[rev-vdW-DF2] lone yttrium atom on a free-standing one-layer 1H-NbS2 membrane with one missing S atom in the top face, where it lands from below (remark: the same calculation in r2SCAN+rVV10 missed its lab check): signed height from the midplane of the layer, positive above = -2.88 angstrom
[r²SCAN ΔSCF on r²SCAN+rVV10 geometries] clean TiN(100) surface, Si atom (bonded to 3 C and Cl) of intact adsorbed SiMe3Cl, coverage 0.86 per nm² (remark: not checked against measurements; at best metastable, as a reacted form is lower): initial-state part of the Si 2p3/2 shift (relative to Si bonded to 3 C and Cl in gaseous SiMe3Cl, after adding the adsorbate-free surface's work function) = 0.64 eV
[ωB97M-V//ωB97X-D3(BJ)] gas-phase dissociation SeH(SMe) → SeH + SMe (remark: not checked against measurements): 0 K bond dissociation energy = 2.29 eV
[r²SCAN] a-InGaZnO4 at a low density of 4.75 g/cm³, In atom (bonded to 5 O; 3.92 Å from the defect) at an O vacancy holding one H (charge -1; as H on metal; the missing O was bonded to 1 In, 1 Ga and 1 Zn; nearest metals In at 2.0 Å, Zn at 2.0 Å, Ga at 2.0 Å, Ga at 3.0 Å and Zn at 3.7 Å) (remark: not checked against measurements; a learned potential made the glass; it may ionize in a larger cell; metals trap two of the electrons, and in HSE06 such forms are almost never as stable as charge +1; without the cell's charged background, about 0.2 eV higher per unit of positive charge; with the core hole its sign may differ): initial-state In 1s core-level binding energy shift relative to the In average in the defect-free film = -0.03 eV, initial-state In 1s core-level shift (CLS) from the same atom's binding energy in the pristine structure = -0.23 eV
[r²SCAN] substitutional Ni on the Al sublattice at the Σ7 (321)/[-111] STGB in CsCl-type NiAl, substituting for Al 0.5 Å from the boundary plane, one antisite atom per 0.92 nm² (remark: not checked against measurements): segregation energy relative to a substitutional site in bulk NiAl (negative = favorable segregation) = -0.34 eV
[HSE06 ΔSCF on r²SCAN geometries] amorphous In-Ga-Zn-O (In:Ga:Zn = 1:2:1), Ga atom (neighbours O at 1.82, 1.85 and 1.86 Å; H at 1.65 Å; nearest metal Ga at 2.98 Å; 1.65 Å from the defect) at an O vacancy holding one H (charge +1; as H on metal; the missing O was bonded to 1 In and 2 Ga; nearest metals Ga at 1.8 Å, In at 1.9 Å, Ga at 2.2 Å, Ga at 3.6 Å and Ga at 3.7 Å) (remark: not checked against measurements; a learned potential made the glass; includes a lasting rearrangement of the glass; without the cell's charged background, about 0.2 eV higher per unit of positive charge): core-electron binding energy shift ΔCEBE of Ga 2p from the Ga mean in the defect-free film = 0.00 eV
[rev-vdW-DF2] β-Si3N4(0001) covered with NH2 (6.0 nm⁻²) and NH (6.0 nm⁻²), band of the antisymmetric N-H stretch of weakly hydrogen-bonded NH2 bonded to Si (4 modes per cell) at the reacting site before the step N-MoF5* + NH3 → N-MoF4(NH2)* + HF (earlier: MoF6 binds at N-H and loses F as HF; one surface proton had also moved), 1.5 nm² cell (remark: not checked against measurements): IR intensity per cell with the field normal to the surface = 13 km/mol
[PBEsol] hydroxylated m-HfO2(-111) (2.3 terminal OH and 2.3 μ-OH per nm²), band of the Hf-O stretch of O bonded to Hf and Si (mixed with the skeletal bend at Si bonded to three C and O; one mode per cell) at the reacting site after the step O-H* + SiMe3Cl → O-SiMe3* + HCl, 1.3 nm² cell (remark: such values missed their lab check in r2SCAN+rVV10; the product may have lower forms; less sure, as it couples to atoms that were held): ω_harm = 410 1/cm